Within RPBE, Al at the Σ9 (114)[1-10] symmetric tilt grain boundary in bcc W (one solute atom per 0.85 nm²) (remark: only its sign in r2SCAN was checked against measurements) is found to have a Rice-Wang ΔW_sep per solute, no solute migration to a better surface site after cleavage (< 0 embrittling) of -1.09 eV.
Within RPBE, Ir at the Σ19 (116)[11̄0] symmetric tilt grain boundary in bcc Mo (one solute atom per 0.61 nm²) (remark: only its sign in r2SCAN was checked against measurements) is found to have a Rice-Wang ΔW_sep per solute, no solute migration to a better surface site after cleavage (< 0 embrittling) of 0.31 eV.
Within r2SCAN meta-GGA, Mo substitution for W at the (114)[11̄0] symmetric tilt GB in C11b-type WSi₂ (one solute atom per 0.82 nm²) (remark: not checked against measurements) is found to have a Rice-Wang ΔW_sep per solute, most favorable free-surface site on either side of the fracture (< 0 embrittling) of -0.01 eV, a work of separation with solute minus that without, per area (solute at the most stable site of either fracture surface) of 0.00 J/m^2 and a surface segregation energy from a substitutional site in bulk WSi₂, solute at its most stable site on either fracture surface (negative if bound) of -0.06 eV.
Within RPBE, interstitial C at the Σ3 (111)[1-10] symmetric tilt grain boundary in CsCl-type NiAl (one solute atom per 0.57 nm²) (remark: not checked against measurements; the fracture surfaces are metastable) is found to have a Rice-Wang ΔW_sep per solute, no solute migration to a better surface site after cleavage (< 0 embrittling) of -0.18 eV.
interfacial Pd at coincident Cu(111)/3C-SiC(1̄1̄1̄) (C-terminated) (one solute atom per 0.72 nm², matched at 13:9 surface cells, rotated by 13.9°, SiC strained by -1.4% and -1.4%) was studied in DFT (PBEsol) (remark: the same calculation in r2SCAN missed its lab check; an idealized interface, with no sites tried inside the SiC; includes a transfer of charge that parted faces wouldn't have), where its ΔW_sep per solute atom (Rice-Wang), solute on the SiC fracture surface, negative for embrittlement equals 0.49 eV.
S-substituted Ir site at the metastable IrAl(110)–O-terminal α-quartz SiO₂(0001) coincidence-lattice interface (one solute atom per 1.27 nm², matched at 10:6 surface cells, rotated by 0°, SiO2 strained by 1.4% and -0.6%) was studied in r2SCAN meta-GGA (remark: this method missed its lab check; an idealized interface, with no sites tried inside the SiO2; the partner has distorted; the clean interface may be only metastable; the host has moments that may be an artifact; the fracture surfaces are metastable; the conductor would break within itself first; the bare oxygen-rich face may have a lower form), where its ΔW_sep per solute atom (Rice-Wang), solute on the IrAl fracture surface, negative for embrittlement equals -1.56 eV and its areal change in work of separation caused by the solute (negative if embrittling), solute on the IrAl fracture surface equals -0.20 J/m^2.
Al-site P at the coincidence interface of RuAl(110) on O-terminated α-quartz SiO₂(0001) (one solute atom per 1.26 nm², matched at 10:6 surface cells, rotated by 0°, SiO2 strained by 1.1% and -1%) was studied in RPBE (remark: the same calculation in r2SCAN missed its lab check; an idealized interface, with no sites tried inside the SiO2; the partner has distorted; the host has moments that may be an artifact; the interface was relaxed in a higher electronic state; the conductor would break within itself first; the fracture surfaces are metastable; the bare oxygen-rich face may have a lower form), where its ΔW_sep per solute atom (Rice-Wang), solute on the RuAl fracture surface, negative for embrittlement equals -0.20 eV.
Within DFT (PBEsol), W at the Mo(110)/β-Si₃N₄(0001) coincidence interface (one solute atom per 1.05 nm², matched at 15:2 surface cells, rotated by 19.5°, Si3N4 strained by 3.6% and 1.5%) (remark: the same calculation in r2SCAN missed its lab check; an idealized interface, with no sites tried inside the Si3N4; the fracture surfaces are metastable; the parted face has a broken bond, near which the guest sits; includes a transfer of charge that parted faces wouldn't have) is found to have a ΔW_sep per solute atom (Rice-Wang), solute on the Si₃N₄ fracture surface, negative for embrittlement of 0.47 eV.
Mn in place of Ti at the coincidence-lattice heterointerface of C54 TiSi₂(001) and body-centred cubic Ta(110) (one solute atom per 1.18 nm², matched at 6:15 surface cells, rotated by 10.7°, Ta strained by 1.6% and 0.2%, with a the shortest axis and c the longest) was studied in RPBE (remark: the same calculation in r2SCAN missed its lab check; an idealized interface, with no sites tried inside the Ta; the conductor would break within itself first), where its ΔW_sep per solute atom (Rice-Wang), solute on the TiSi₂ fracture surface, negative for embrittlement equals -0.06 eV.
Within r2SCAN meta-GGA, substitutional Ru on the Ni sublattice at the Σ5 (210)/[001] STGB in fluorite NiSi₂ (one solute atom per 1.30 nm²) (remark: not checked against measurements; the cut leaves faces that lie above the crystal's plain ones) is found to have a Rice-Wang ΔW_sep per solute, no solute migration to a better surface site after cleavage (< 0 embrittling) of 0.95 eV, a change in ideal work of separation per area, solute remaining where cleavage leaves it of 0.12 J/m^2 and a surface binding energy of the solute with respect to a substitutional site in bulk NiSi₂, solute left in place on cleavage, negative for binding of 0.63 eV.
Within DFT (PBEsol), hcp Ru (112̄4)[11̄00] symmetric tilt grain boundary containing F (one solute atom per 0.65 nm²) (remark: only its sign in r2SCAN was checked against measurements) is found to have a Rice-Wang ΔW_sep per solute, most favorable free-surface site on either side of the fracture (< 0 embrittling) of -3.99 eV.
Within r2SCAN meta-GGA, P solute at the Σ13 (431)/[1̄11] symmetrical tilt grain boundary of fcc Cu (one solute atom per 0.98 nm²) (remark: only its sign was checked against measurements) is found to have a Rice-Wang ΔW_sep per solute, no solute migration to a better surface site after cleavage (< 0 embrittling) of -0.68 eV and a change in ideal work of separation per area, solute remaining where cleavage leaves it of -0.11 J/m^2.
ruthenium substituted for titanium at the coherent interface between C54-phase TiSi₂(001) and oxygen-terminated alpha-quartz SiO₂(0001) (one solute atom per 0.59 nm², matched at 1:1 surface cells, rotated by 0.1°, SiO2 strained by -2.9% and -3.4%, with a the shortest axis and c the longest) was studied in DFT (PBEsol) (remark: the same calculation in r2SCAN missed its lab check; an idealized interface, with no sites tried inside the SiO2; the conductor would break within itself first; the fracture surfaces are metastable; the bare oxygen-rich face may have a lower form), where its ΔW_sep per solute atom (Rice-Wang), solute on the TiSi₂ fracture surface, negative for embrittlement equals -0.42 eV.
N in bcc Ta at the Σ = 3 symmetric tilt boundary, GB plane (112), rotation axis [11̄0] (one solute atom per 0.80 nm²) was studied in RPBE (remark: only its sign in r2SCAN was checked against measurements), where its Rice-Wang ΔW_sep per solute, most favorable free-surface site on either side of the fracture (< 0 embrittling) equals -0.09 eV.
zirconium segregated at the Cu(111)∥Ti(0001) coincidence interface (one solute atom per 0.66 nm², matched at 4:3 surface cells, rotated by 30°, Ti strained by -0.6% and -0.6%) was studied in DFT (PBEsol) (remark: the same calculation in r2SCAN missed its lab check; an idealized interface, with no sites tried inside the Ti; the conductor would break within itself first), where its ΔW_sep per solute atom (Rice-Wang), solute on the Ti fracture surface, negative for embrittlement equals 0.49 eV.
interstitial H at the coincidence interface of C54 TiSi2(001) with N-terminated wurtzite AlN(000-1) (one solute atom per 0.79 nm², matched at 4:9 surface cells, rotated by 0.1°, AlN strained by 2.5% and 1.9%, with a the shortest axis and c the longest) was studied in DFT (PBEsol) (remark: the same calculation in r2SCAN missed its lab check; an idealized interface, with no sites tried inside the AlN; on the faces it's nearly two separate defects; the conductor would break within itself first; the fracture surfaces are metastable; includes a transfer of charge that parted faces wouldn't have), where its ΔW_sep per solute atom (Rice-Wang), solute on the AlN fracture surface, negative for embrittlement equals -2.22 eV.